First-principles data

Q: What does hybrid DFT (HSE06) give for V₂Hf₃CN₄ in P3m1, No. 156 (remark: doubtful)?
A: The formation energy per atom is -0.98 eV atom⁻¹.